layered hexagonal GaN, held flat, with Zr substituted on 6.25% of cation sites and 2.08% of cation sites left vacant for charge compensation, σ = 0, single SQS configuration, Ga44Zr3N48 by r²SCAN+rVV10 (remark: not checked against measurements) → energy difference from the wurtzite phase, E − E_wurtzite 380.7 meV per formula unit
reaction SiHBrI(g) → SiHI(g) + Br(g) by B2GP-PLYP-D3(BJ)//ωB97X-D3(BJ) (remark: not checked against measurements) → bond dissociation energy (BDE) at 0 K 2.68 eV
dissociation of adsorbed CH3NH into CH2NH* and H* on Al-terminated Al3Ti(110) by rev-vdW-DF2 (remark: this method missed its lab check) → reaction barrier measured from the adsorbed reactant 1.43 eV
the reaction CH3NHCH2* → CH3NHCH* + H* on Si-terminated CoSi2(111) by rev-vdW-DF2 (remark: not checked against measurements) → reaction energy at infinite separation of the adsorbed species 0.11 eV
gas-phase dissociation AlMe(OH2) → AlMe + H2O by CCSD(T)//ωB97X-D3(BJ) (remark: not checked against measurements) → bond dissociation energy (BDE) at 0 K 0.27 eV
SiH3CH3 adsorbed on the Mo(110) surface by rev-vdW-DF2 (remark: some starts fell apart, so it may be short-lived) → shortest Si-Mo distance (adsorbate Si, surface Mo) 2.58 angstrom, shortest H-Mo distance (adsorbate H, surface Mo) 1.82 angstrom, d_max(C-H) within the adsorbate 1.13 angstrom, adsorbate C–Si bond length 1.92 angstrom, d_max(Si-H) within the adsorbate 1.75 angstrom
amorphous InGaZnO_x (In/Ga/Zn molar ratio 1/3/2), O atom (bonded to 1 In and 2 Ga at 1.81 to 2.09 Å), quenched sample no. 4, free of defects by LAK on r²SCAN geometries (remark: such values missed their lab check; a learned potential made the glass) → ¹⁷O quadrupole coupling C_Q (eQV_zz/h) 5.54 MHz
amorphous AlOF, reaction Al* + 3 F* + 3 Zn(C2H5)2(g) → Al vacancy + Al(C2H5)3(g) + 3 ZnF(C2H5)(g) at a top Al atom (originally bonded to 4 F and 2 O), in a rebuilt form of the surface, 1.39 nm² cell by RPBE//r²SCAN+rVV10 (remark: r2SCAN+rVV10 missed its lab check on which materials etch; one site of one small amorphous model) → overall reaction energy, normalised to the number of atoms removed 5.19 eV
interstitial H in amorphous In-Ga oxide (In:Ga = 1:5), mean over samples, Fermi level at the conduction band minimum, against ½H2 by HISS (remark: a learned potential made the glass; not checked against measurements) → lowest defect formation energy over all sites, charge state +1 -0.27 eV, minimum formation energy across sites in the -1 charge state, excluding non-hydride configurations at -1 0.02 eV
adsorbed IrF3 on Al/Ir-terminated IrAl(110) by rev-vdW-DF2 → change in zero-point energy upon adsorption 0.05 eV, q_ads (Bader) -1.23 e, work function shift on adsorption at 1 adsorbate per 1.02 nm² 0.82 eV, harmonic ν_max of the adsorbate 597 cm-1
H interstitial in low-density amorphous InGaZnO4 (5.24 g/cm³), 168-atom cell, configuration 6 by HISS (remark: a learned potential made the glass; the activation energy is too high, to judge by measurements) → effective long-range hopping barrier with the deepest site as energy zero, charge +1 1.55 eV
Ni–Hg pair (neutral atoms, isolated), lowest-energy state found, with respect to the isolated atoms by scalar-relativistic r²SCAN (remark: not checked against measurements) → interaction energy ΔE_int at 0.35 Å 7897.6 eV, interaction energy ΔE_int at 0.4 Å 5378.4 eV, interaction energy ΔE_int at 0.45 Å 3793.0 eV, interaction energy ΔE_int at 0.5 Å 2734.3 eV, interaction energy ΔE_int at 0.6 Å 1448.1 eV, interaction energy ΔE_int at 0.7 Å 797.0 eV
elementary step Si(CH3)(OC(CH3)(CHC(CH3)(O)))* → SiOC(CH3)(CHC(CH3)(O))* + CH3* over Ni(111) by harmonic transition-state theory on optB88-vdW//rev-vdW-DF2 (remark: the same calculation in rev-vdW-DF2 missed its lab check on barriers) → log10(k_1/s⁻¹), forward step, T = 200 °C -1.8, log10(k_1/s⁻¹), forward step, T = 300 °C 0.8, log10(k_1/s⁻¹), forward step, T = 400 °C 2.6, log10 of the site-normalized backward rate constant in s⁻¹ at unit coverages, 300 °C 7.0
gas-phase reaction e + IrF3 → IrF2 + F⁺ + 2e by r²SCAN-D4//ωB97X-D3(BJ) (remark: not checked against measurements) → thermodynamic energy threshold E_thr at 0 K 21.16 eV
adsorbed CH4 on Co/Si-terminated CoSi(100) by optB88-vdW//rev-vdW-DF2 (remark: the same calculation in rev-vdW-DF2 missed its lab check) → chemisorption or physisorption energy (negative if bound) -0.24 eV
NH2/NH-terminated β-Si3N4(0001) (6.0 NH2 nm⁻², 6.0 NH nm⁻²), band of the symmetric C-H stretch of CH3 bonded to O (3 modes per cell) at the reacting site after the step N-H* + Hf(OMe)4 → N-Hf(OMe)3* + MeOH, 1.5 nm² supercell by r²SCAN+rVV10 (remark: the product may have lower forms) → mean bond distance of the stretching bonds 1.102 angstrom, longitudinal interatomic force constant (Cartesian IFC) of the bond 27.0 eV/Å²
corundum (Al2O3), F_O, global-minimum configuration found for each charge state by r²SCAN (remark: not checked against measurements) → V_rel (q = +1, E_F = VBM) 1.7 Å3, relaxation volume at charge +1, Fermi level at the bottom of the conduction band 9.7 Å3, sensitivity of the defect formation energy to biaxial tensile strain in the (001) plane, charge state +1, electron chemical potential at the VBM 43 meV/%, dE_f/dε for uniaxial stress ∥ [100] (ε > 0 in tension, q = +1, E_F = E_VBM, min. over orientations) -7 meV/%, strain coefficient of the formation energy (tension positive) for uniaxial loading along [100] with free lateral relaxation, most positive over orientations, charge +1, Fermi level at E_V 26 meV/%
gas-phase reaction Al(CH3CH(CH2)CH3)2F → Al(CH3CH(CH2)CH3)(CH3)F + CH3CHCH2 by r²SCAN-D4//PBE0-D3(BJ) (remark: the same calculation in ωB97M-V missed its lab check on main-group barriers) → enthalpy of activation at 298 K for a single step 125.8 kJ/mol
gas-phase reaction AsI2 → AsI + I by PBE0-D3(BJ) → bond dissociation enthalpy at 298 K 199.9 kJ/mol, ΔS_rxn at 298 K and 1 bar 110 J/(mol K)
β-Ga2O3 (space group C2/m), Rh on Ga's site, in its lowest form at each charge by HSE06 (remark: not checked against measurements) → V_rel (q = +1, E_F = VBM) 1.1 Å3, relaxation volume at charge +1, Fermi level at the bottom of the conduction band 8.5 Å3
(102) Ni2Si surface (space group Pnma), outer planes as cut: Ni2/Ni2/Ni/Ni at depths of 0.0/0.3/0.8/1.2 Å, axes: 5.0 × 3.7 × 7.0 Å by r²SCAN+rVV10//rev-vdW-DF2 (remark: not checked against measurements) → surface energy (at mid-range chemical potentials) 2.91 J/m2
bare Cu(111) slab, reaction C6H6N* + NH3 → aniline + NH2* at a full inhibitor layer of aniline (bound by aniline → C6H6N* + ½ H2; 5.4 per nm²), 1.48 nm² slab cell, gas phase at 10 Pa by transition-state theory on r²SCAN+rVV10 (remark: this method missed its lab check on layers' densities and losses; the loss may only thin the layer; the reference surface relaxed to a lower form) → log10 of the net rate per site in s⁻¹ at 150 °C, for this reaction in the absence of competing ones -5.9, log10 of the net rate per site in s⁻¹ at 250 °C, for this reaction in the absence of competing ones -4.5, log10 of the net rate per site in s⁻¹ at 350 °C, for this reaction in the absence of competing ones -3.5, log10 of the net rate per site in s⁻¹ at 450 °C, for this reaction in the absence of competing ones -2.7
3-layer WS2 nanosheet with AbA CaC AbA interlayer registry, sites labeled bottom to top, uppercase for anions, carriers induced equally by top and bottom gates, Fermi-Dirac occupations at 300 K, frozen geometry, potential in the vacuum above minus that below, each extrapolated to midway between the highest and lowest atoms by r²SCAN+rVV10 (remark: this method missed its lab check) → electrostatic potential step at n_e = 3×10¹³ cm⁻² 0.0 mV
(0001) facet of wurtzite-type ZnO bearing 5.6 bridging hydroxyl (OH) groups per square nanometer, reaction Hf(NMe2)4 → Hf(NMe2)3* + NMe2* (with further changes of bonds; Hf(NMe2)4 = tetrakis(dimethylamido)hafnium), 1.08 nm² slab cell, gas phase at 10 Pa by transition-state theory on optB88-vdW//r²SCAN+rVV10 (remark: r2SCAN+rVV10 missed its lab check on sticking probabilities; crowded by its periodic images; the polar slab has an unscreened field; the saddle may be that of another motion; with estimated vibrations) → log10 of the reaction probability per surface collision at 250 °C 0.0
amorphous InGaZnO_x (In/Ga/Zn molar ratio 10/1/1), In atom (bonded to 6 O; 2.61 Å from the defect) at interstitial H (charge -1; as a hydroxyl; nearest metals Zn at 2.5 Å, In at 2.6 Å, In at 2.6 Å, In at 3.0 Å and In at 3.3 Å) by HSE06 on r²SCAN geometries (remark: such values missed their lab check, which had only other elements; a learned potential made the glass; it may ionize in a larger cell; metals trap two of the electrons, and in HSE06 such forms are almost never as stable as charge +1) → indium-115 quadrupolar coupling C_Q -157 MHz
the reaction SiI3OC(CH3)(CHC(CH3)(O))* → SiI2OC(CH3)(CHC(CH3)(O))* + I* on Ni/Si-terminated NiSi(111) by harmonic transition-state theory on optB88-vdW//rev-vdW-DF2 (remark: the same calculation in rev-vdW-DF2 missed its lab check on barriers; a lower, chelated state may have been missed; the barrier may be too low, as DFT didn't follow the whole path) → log10(k_1/s⁻¹), forward step, T = 200 °C 11.5, log10(k_1/s⁻¹), forward step, T = 300 °C 11.7, log10(k_1/s⁻¹), forward step, T = 400 °C 11.8
gas-phase reaction Al(iBu)Cl2 → AlCl2 + iBu by a collision-limit estimate on PBE0-D3(BJ) (remark: not checked against measurements) → log10(k∞,max/s⁻¹) at 200 °C -15.8, log10(k∞,max/s⁻¹) at 300 °C -9.6, log10(k∞,max/s⁻¹) at 400 °C -5.3
silver cluster containing 5 atoms on alpha-cristobalite SiO2(101), single silanol density 4.9 per nm², lowest-lying isomer found, unreacted with the support by rev-vdW-DF2 (remark: the same calculation in r2SCAN+rVV10 missed its lab check) → −E_form per atom of the adsorbed cluster, relative to isolated adatoms (positive = stable) 1.23 eV, formation energy per metal atom (reference: bulk metal) 1.31 eV, binding energy per atom relative to free atoms (positive = bound) 1.46 eV, energy to split into supported clusters of 3 and 2 atoms 1.25 eV
VSi2 (space group P6222), random distribution of vanadium vacancies, concentration 37% on the vanadium sublattice, 12.2 per 100 sites overall by GGA-PBEsol → crystallographic density D_x 4.03 g/cm3, volumetric strain with respect to the ideal crystal with an equal number of sites (error bar of at least 0.5 percentage points) -2.3 %
the gas-phase ion-pair formation e⁻ + ZrF2(NH2) → ZrF(NH2)⁺ + F⁻ + e⁻ by B2GP-PLYP-D3(BJ)//ωB97X-D3(BJ) (remark: not checked against measurements) → thermodynamic energy threshold E_thr at 0 K 10.16 eV
monoclinic ZrO2, carbon interstitial migration, path: the lowest for long-range travel along one line, charge +4 by HSE06 (remark: a rival form or path lies close; not checked against measurements) → migration volume ΔV_m = ∂E_m/∂P -7.0 Å3, dE_m/dε for in-plane biaxial strain, (001) plane (ε > 0 in tension) -93 meV/%, strain derivative of the migration barrier for uniaxial stress along [100] (tensile strain positive) 190 meV/%
Y3Ni6Ga2 (space group Im-3m), at the r2SCAN equilibrium geometry by PBEsol + Boltzmann transport with a constant mean free path (remark: the same calculation in r2SCAN missed its lab check) → initial slope dρ_H/dB of the ordinary Hall resistivity at 295 K (negative if electron-like) -1.51 ×10⁻¹⁰ m³/C